Q: What does PBEsol + Landauer transport give for an asymmetric Σ75 (3 $\bar{4}$ 0)/(2 $\bar{1}$1 10) coincidence site lattice boundary of 52.2° misorientation in CsCl-type NiAl with Al substituted for Ni (most stable configuration found, antisite areal density 6.5 nm⁻²) (remark: the same calculation in r2SCAN missed its lab check on pure metals' clean boundaries; may depend on the cell's size; may not be converged)?
A: The specific resistance is 0.932 fΩ m², the mean electron reflection probability (incident from the (3 -4 0) grain) is 48.9 %, the mean electron reflection probability (incident from the (2 -11 10) grain) is 49.3 % and the Landauer conductance per area is 0.5266 ×10¹⁵ S/m².

Task: estimate the LC-ωPBE-D3(BJ)/SMD//B3LYP-D4 result for the aqueous oxidation of the Si-H bond of Si(OSiH3)2(SiH3)-H (a cluster model of silicon's native oxide) by HO2⁻ (3 more waters included explicitly, 1 mol dm⁻³ etchant, oxidation proceeds stepwise) (remark: this method missed its lab check; no saddle was found, so a constrained structure stands in for it; in ωB97M-V/SMD it lies below a neighboring minimum, so is no barrier from that side).
Answer: Gibbs energy of the first transition state relative to the separated reactants (Si-O forms, 25 °C) 20.8 kJ/mol

Task: estimate the DLPNO-CCSD(T)/CBS//B3LYP-D4 plus ωB97M-V/SMD solvation result for the cleavage of the Si–Si bond in the Si cluster model SiH(SiH$_{3}$)(OH)-SiH$_{3}$ by aqueous F⁻ (plus 3 explicit H2O, etchant conc. 1 M, proceeding associatively) (remark: this method missed its lab check; in ωB97M-V/SMD it lies below a neighboring minimum, so is no barrier from that side).
Answer: Gibbs energy of the third transition state relative to the separated reactants (H transfer, 25 °C) 54.2 kJ/mol

Task: estimate the DFT-r2SCAN result for a Ga atom (bonded to 4 O; 2.97 Å from the defect) at interstitial H (charge +1; as a hydroxyl; nearest metals Zn at 2.5 Å, In at 2.5 Å, Ga at 2.5 Å, Zn at 2.6 Å and In at 2.7 Å) in amorphous indium gallium zinc oxide with an atomic ratio of In:Ga:Zn = 1:3:2 (remark: not checked against measurements; a learned potential made the glass; without the cell's charged background, about 0.2 eV higher per unit of positive charge; with the core hole its sign may differ).
Answer: initial-state Ga 1s binding-energy shift (relative to its element's mean in the defect-free film) 0.16 eV and initial-state Ga 1s binding-energy shift (relative to the same atom without the defect) 0.14 eV

Task: estimate the RPBE//rev-vdW-DF2 result for the reaction 2 Al(CH3)3(g) + MoO2I2(g) → Mo(s) + 2 AlI(g) + 2 CO(g) + H2(g) + 4 CH4(g) (remark: this method missed its lab check, putting depositions too far uphill).
Answer: electronic reaction energy 2.86 eV, reaction free energy with each gas at 1 bar (200 °C) -0.75 eV, reaction free energy with each gas at 1 bar (300 °C) -1.43 eV and reaction free energy with each gas at 1 bar (400 °C) -2.11 eV

Task: estimate the r2SCAN+rVV10 result for (benzene)(1,3-cyclohexadiene)ruthenium adsorbed on a full inhibitor layer of acetic acid (bound by AcOH → C2H3O2* + ½ H2; 5.6 per nm²) on bare (100) face of TiN (in-plane cell area 1.78 nm²) (remark: not checked against measurements).
Answer: molecular adsorption energy (negative if bound) -0.60 eV

Task: estimate the optB88-vdW//r2SCAN+rVV10 result for (1-ethyl-1,4-cyclohexadiene)(ethylbenzene)ruthenium adsorbed on a full inhibitor layer of bis(dimethylamino)dimethylsilane (bound by SiMe2(NMe2)2 → SiC6H17N2* + ½ H2; 1.9 per nm²) on clean (0001) facet of Ru (in-plane cell area 1.57 nm²) (remark: not checked against measurements).
Answer: molecular adsorption energy (negative if bound) -0.98 eV

Q: What does RPBE give for cubic gold in Fm$\bar{3}$m, No. 225 (under (111)[$\bar{1}$$\bar{1}$2] shear, all other stress components relaxed) (remark: not checked against measurements; in r2SCAN an instability sets in before the peak)?
A: The engineering shear strain at the peak stress is 16.2 %.